Simulation summary

r2SCAN+rVV10 run on Ca₄(O₂)F₆ (P6₃/mmc) finished: G = 41 GPa, elastic modulus = 107 GPa
r2SCAN meta-GGA run on NaCaTiTaO₆ (P2₁) finished: G = 90 GPa, elastic modulus = 224 GPa
r2SCAN+rVV10 run on PtSnS₄ (R3̄m) finished: G = 25 GPa, elastic modulus = 63 GPa
r2SCAN meta-GGA run on alpha-BIBO (C2) finished: G = 32 GPa, elastic modulus = 79 GPa
r2SCAN meta-GGA run on CaY₅P₂S₄ (P3̄m1) finished: G = 58 GPa, elastic modulus = 142 GPa
r2SCAN+U+rVV10 run on Na2TiCl6 (P-3m1) finished: G = 12 GPa, elastic modulus = 31 GPa
r2SCAN meta-GGA run on WMo₃Re₄ (Pm) finished: G = 117 GPa, elastic modulus = 315 GPa
r2SCAN meta-GGA run on Co₃AlO₆ (Pc) finished: G = 167 GPa, elastic modulus = 417 GPa
r2SCAN meta-GGA run on ReRu3Si4 (Im-3m) finished: G = 111 GPa, elastic modulus = 295 GPa
DFT (PBEsol) run on CaPd (Cmcm) finished: G = 23 GPa, elastic modulus = 59 GPa
r2SCAN meta-GGA run on silver bismuth sulphide (AgBiS₂) (P3₁21) finished: G = 16 GPa, elastic modulus = 43 GPa
r2SCAN+rVV10 run on cadmium diarsenide (CdAs₂) (I4₁22) finished: G = 22 GPa, elastic modulus = 57 GPa